Co2Ir2Rh (space group P4/n), 2 + 2 superlattice by PBEsol → formation energy per atom 0.06 eV per atom